First-principles data

La₂TeH₄ (R-3m), phosphorus atom occupying a tellurium lattice site (P_Te), x_P = 25% by DFT (PBEsol) => total spin moment per cell 0.945 μB, maximum spin magnetic moment on a single atom 0.467 μB
AuAsS₄ (P-1), neutral gold vacancy (V_Au) (site 1 of 2), 36 atoms/cell by r²SCAN+D3(BJ) => total spin moment per cell 1 μB, maximum spin magnetic moment on a single atom 0.231 μB
Ba₃ZrTa₂O₉ (P4/mmm), chlorine atom occupying an oxygen lattice site (Cl_O) (site 2 of 4), 1 out of 18 by MS-PBEl => substitution energy E_sub 4.80 eV
AgCl (R3m), (11-20) facet, d_slab = 6.3 Å by HISS (remark: doubtful: it includes the strain energy of another functional's geometry) => surface energy per unit area 0.18 J/m^2
MgSc5Cu4Ni2 (Cm) by HSEsol => near-Fermi-level density of states (DOS, window half-width ≈ 0.4 eV) 0.523 states/eV per atom
K2MnGeF6 (R-3), (10-10) surface, 5.2 Å film by HSE06 hybrid DFT => maximum spin magnetic moment on a single atom 4.264 μB
Ba9LaAu4Bi2 (C2/m), far pair by DFT (PBEsol) (remark: doubtful) => E(pair) − E(isolated defects) -0.063 eV
Ag₂GeS₃ (Imm2), (100) facet, d_slab = 5.7 Å by WC => ionization potential (IP) 5.40 eV